W4Mo3 (R-3m) (-1.2% (0001) biaxial strain) was studied in DFT-r2SCAN, where its lattice strain perpendicular to the (0001) planes equals 1.119 %.
VPd3 (P63/mmc) (-0.75% (0001) biaxial strain) was studied in DFT-PBEsol, where its lattice strain perpendicular to the (0001) planes equals 0.570 %.
GaBiSe2Te (P3m1) (-0.8% (0001) biaxial strain) was studied in r2SCAN+D3(BJ), where its lattice strain perpendicular to the (0001) planes equals 0.583 %.
Within r2SCAN+D3(BJ), Bi3S4 (R-3m) (-0.8% (0001) biaxial strain) is found to have a lattice strain perpendicular to the (0001) planes of 1.159 %.
Within DFT-PBEsol, ZnAuSb (P63mc) (-1.5% biaxial strain in the (0001) plane) is found to have a lattice strain perpendicular to the (0001) planes of 1.850 %.
Ga5AlN3As3 (P3m1) (+1.2% (0001) biaxial strain) was studied in DFT-r2SCAN, where its lattice strain perpendicular to the (0001) planes equals -0.559 %.
Ga3AlSe3S (P3m1) (-0.75% biaxial strain in the (0001) plane) was studied in HSE06+D3, where its lattice strain perpendicular to the (0001) planes equals 0.542 %.
Within DFT-PBEsol, LaCo (P63/mmc) (-1% (0001) biaxial strain) is found to have a lattice strain perpendicular to the (0001) planes of 0.780 %.
Sn4Si3Ge (P3m1) (+0.75% biaxial strain in the (0001) plane) was studied in DFT-HSE06, where its lattice strain perpendicular to the (0001) planes equals -0.254 %.
Within DFT-PBEsol, AgF2H (R-3m) (-1% (0001) biaxial strain) is found to have a lattice strain perpendicular to the (0001) planes of 1.378 %.
Be2Mg3Se2Te3 (R3m) (+1% (0001) biaxial strain) was studied in DFT-HSE06, where its lattice strain perpendicular to the (0001) planes equals -0.623 %.
Sr6Pt2Au (P-31m) (-1.2% (0001) biaxial strain) was studied in DFT-r2SCAN, where its lattice strain perpendicular to the (0001) planes equals 1.075 %.
Within DFT-r2SCAN, Ta2Nb2VN5 (P-6m2) (-3% (0001) biaxial strain) is found to have a lattice strain perpendicular to the (0001) planes of 1.106 %.
Hf5Se9Te (P3m1) (+1% biaxial strain in the (0001) plane) was studied in r2SCAN+D3(BJ), where its lattice strain perpendicular to the (0001) planes equals -0.457 %.
Within DFT-r2SCAN, Ti4InPbN2 (P-6m2) (-2.4% biaxial strain in the (0001) plane) is found to have a lattice strain perpendicular to the (0001) planes of 2.603 %.
HfZr3STe7 (P3m1) (+0.8% (0001) biaxial strain) was studied in r2SCAN+D3(BJ), where its lattice strain perpendicular to the (0001) planes equals -0.405 %.
WSSe (P3m1) (-0.75% (0001) biaxial strain) was studied in HSE06+D3, where its lattice strain perpendicular to the (0001) planes equals 0.387 %.
Within DFT-HSE06, Zn3V2O8 (R-3m) (+2% biaxial strain in the (0001) plane) is found to have a lattice strain perpendicular to the (0001) planes of -1.540 %.
NaBaLaBr6 (P3) (-1% (0001) biaxial strain) was studied in DFT-HSE06, where its lattice strain perpendicular to the (0001) planes equals 1.100 %.
Within DFT-r2SCAN, PdPbI6 (R-3m) (-0.75% (0001) biaxial strain) is found to have a lattice strain perpendicular to the (0001) planes of 0.367 %.
IrPt4Ag3 (P3m1) (+0.5% (0001) biaxial strain) was studied in DFT-PBEsol, where its lattice strain perpendicular to the (0001) planes equals -0.466 %.
ZrSnSe2Te2 (P-3m1) (+3% (0001) biaxial strain) was studied in r2SCAN+D3(BJ), where its lattice strain perpendicular to the (0001) planes equals -1.876 %.
Ta2N (tantalum heminitride) (P-31m) (+1.5% (0001) biaxial strain) was studied in DFT-r2SCAN, where its lattice strain perpendicular to the (0001) planes equals -1.166 %.
Within DFT-r2SCAN, Cu2Al5 (R-3m) (-1.6% biaxial strain in the (0001) plane) is found to have a lattice strain perpendicular to the (0001) planes of 0.935 %.
Pb7S3Se3Te (R3m) (+2% (0001) biaxial strain) was studied in DFT-r2SCAN, where its lattice strain perpendicular to the (0001) planes equals -2.095 %.
TaWMo2C4 (P3m1) (-1% (0001) biaxial strain) was studied in DFT-r2SCAN, where its lattice strain perpendicular to the (0001) planes equals 0.380 %.
Within DFT-r2SCAN, Sc4CdCu2Zn (R-3m) (-1.5% (0001) biaxial strain) is found to have a lattice strain perpendicular to the (0001) planes of 0.948 %.
Pb2CaB6O12 (R-3) (-2.25% (0001) biaxial strain) was studied in r2SCAN+rVV10, where its lattice strain perpendicular to the (0001) planes equals 1.823 %.
Within DFT-r2SCAN, Ga4AlN2As3 (R3m) (+2% biaxial strain in the (0001) plane) is found to have a lattice strain perpendicular to the (0001) planes of -0.951 %.
Within DFT-r2SCAN, Li3SbS3 (lithium thioantimonate(III)) (R-3) (-1% (0001) biaxial strain) is found to have a lattice strain perpendicular to the (0001) planes of 0.528 %.
Within DFT-HSE06, In2AlP2As (P3m1) (+0.8% biaxial strain in the (0001) plane) is found to have a lattice strain perpendicular to the (0001) planes of -0.405 %.
Within DFT-HSE06, CsICl6 (R-3) (-4.5% (0001) biaxial strain) is found to have a lattice strain perpendicular to the (0001) planes of 2.130 %.